## PdAu3Cu2In3 [P-62m], neutral Cu interstitial, 27-atom cell
DFT-r2SCAN results
maximum displacement of a host atom from its unrelaxed position: 0.759 Å

## Ru$_{2}$WTa$_{3}$(101) [P4/mmm], 6.0 Å film
HISS results
remark: doubtful: it includes the strain energy of another functional's geometry
E$_{surf}$: 3.7 J/m²

## Fe3CoPt2Ni2 [Pmmm]
PBEsol+DMFT results
largest screened d-shell local moment in the paramagnetic phase: 2.554 Bohr magnetons
maximum short-time (τ = 0) d-shell moment: 2.787 Bohr magnetons

## BeCsF$_{3}$(001) [P2$_{1}$2$_{1}$2$_{1}$], 19.4 Å film
HISS results
calculated band gap: 9.2 eV

## cubic ScN, Re$_{Sc}$, 3.7% Re
rMS-RPBEl results
remark: doubtful: the cells may be in different spin or electronic states, so their differences needn't come from the stated change
electronic density of states near the Fermi level (within about 0.4 eV): 0.121 states/eV per atom

## HgLi$_{4}$Hf [C2/m]
DFT-PBEsol results
enthalpy of formation: 0.1 eV/atom

## hexagonal Ga2S3 [P61], Se substituting for S (site 1 of 3), 1 in 18
DFT-r2SCAN results
energy of substitution: 0.3 eV

## MgSr$_{3}$P [Pm-3m], As$_{P}$, 1 in 8
DFT-HSE06 results
energy of substitution: 0.0 eV

## Nb5CuO6 [P4/mmm], far pair
PET-MAD-S 1.6 (machine-learned potential) results
energy change ΔE on forming the pair from isolated defects: 0.093 eV

## K$_{3}$F$_{2}$Br(010) [Immm], 13.1 Å film
DFT-PBEsol results
electron affinity χ: 1.2 eV

## cubic double perovskite NbAlSr$_{2}$O$_{6}$
vdW-DF-C09 results
calculated widest band gap in the vicinity of the Fermi level: 2.932 eV
calculated energy gap between occupied and unoccupied states: 2.932 eV

## Zn2SnAs3 [Cc]
DFT-r2SCAN results
a-axis lattice constant: 7.093 Å
b lattice parameter: 12.26 Å
cell parameter along the c axis: 7.051 Å
volumetric mass density: 5.445 g cm⁻³
nearest-neighbor distance averaged over all atoms: 2.472 Å
angle β between the conventional lattice vectors a and c: 109.3 deg